α-cristobalite SiO2(101) surface with 4.9 single silanol groups per nm², N atom (in a molecule with no bond to the surface; bonded to 2 C; accepting an H bond from O) of intact adsorbed imidazole, surface coverage 0.61 nm⁻² by HSE06 ΔSCF on r2SCAN+rVV10 geometries (remark: its lab check passed, but had no case like this) → core-level N 1s binding energy (from the vacuum level of the adsorbate-free surface, calibrated to one measured line) 404.63 eV
amorphous Si3N4 with 4.3 NH2 and 4.3 NH per nm², surface N atom (bonded to 2 H and Si, and to Hf of the adsorbate; 0.1 Å above the adsorbate-free surface's top heavy atom) beside intact adsorbed Hf(OMe)4, coverage 0.86 per nm² by r2SCAN ΔSCF on r2SCAN+rVV10 geometries (remark: its lab check passed, but had no case like this; one small patch, and a learned potential made the glass; the surface is metastable, as it has a lower form) → core-level N 1s binding energy (from the vacuum level of the adsorbate-free surface, calibrated to one measured line) 403.41 eV, core-level N 1s binding-energy shift (relative to the substrate's own line) 2.39 eV, initial-state part of the N 1s shift (relative to the substrate's own line) 1.62 eV, final-state (screening) part of the N 1s shift (relative to the substrate's own line) 0.77 eV
pristine (-111) facet of m-ZrO2, N atom (bonded to 2 C and Hf, and to Zr of the surface; one of 2 alike) of intact adsorbed HfCp(NMe2)3, surface coverage 0.75 nm⁻² by r2SCAN ΔSCF on r2SCAN+rVV10 geometries (remark: its lab check passed, but had no case like this) → core-level N 1s binding energy (from the vacuum level of the adsorbate-free surface, calibrated to one measured line) 402.79 eV
(2×2)-O/Ru(0001) (0.25 ML, hcp hollow), N atom (bonded to H, C and N; donating an H bond to O) of intact adsorbed 1,2,4-triazole, surface coverage 0.99 nm⁻² by r2SCAN ΔSCF on r2SCAN+rVV10 geometries (remark: its lab check passed, but had no case like this) → core-level N 1s binding energy (from the Fermi level, calibrated to one measured line) 400.83 eV
(111) surface of TiN with a full oxygen overlayer where the next nitrogen layer would lie and hydrogen on every third oxygen atom, N atom (in C6H16N, which has no bond to the surface; bonded to H and 3 C; donating an H bond to O) of reacted NEt3 (turned into C6H16N (with H from the slab, with no bond to the surface)), surface coverage 1.08 nm⁻² by PBEsol ΔSCF on r2SCAN+rVV10 geometries (remark: its lab check passed, but had no case like this; an idealized termination; other products may be lower; the hole is probably overscreened in this small cell; a charge-transfer final state, so the main line may lie higher) → core-level N 1s binding energy (from the Fermi level, calibrated to one measured line) 402.71 eV, core-level N 1s binding-energy shift (relative to the substrate's own line) 5.27 eV
AlN(0001) with 0.75 ML NH2 and 0.25 ML NH3 together capping every top Al atom, surface N atom (bonded to 2 H and Al; accepting 3 H bonds from N, donating an H bond to N; level with the adsorbate-free surface's top heavy atom) beside reacted HF (split into F (on Al) and H (on N)), surface coverage 1.00 nm⁻² by r2SCAN ΔSCF on r2SCAN+rVV10 geometries (remark: its lab check passed, but had no case like this; the slab has an unscreened polarization field; the slab's own field lowers the top's lines by roughly 0.55 eV against the substrate's; other products may be lower) → core-level N 1s binding energy (from the vacuum level of the adsorbate-free surface, calibrated to one measured line) 401.20 eV, core-level N 1s binding-energy shift (relative to the substrate's own line) 0.50 eV, initial-state part of the N 1s shift (relative to the substrate's own line) -0.42 eV
aminated monoclinic HfO2(001), with 3.8 bridging NH2 and 3.8 bridging OH per nm², N atom (in C6H18HfN3; bonded to 2 C and Hf; one of 2 alike) of the adsorbed product of the step N-H* + Hf(NMe2)4 → N-Hf(NMe2)3* + HNMe2, coverage 0.95 per nm² by HSE06 ΔSCF on r2SCAN+rVV10 geometries (remark: its lab check passed, but had no case like this; the surface is metastable, as it has a lower form; the product may have lower forms) → core-level N 1s binding energy (from the vacuum level of the adsorbate-free surface, calibrated to one measured line) 401.88 eV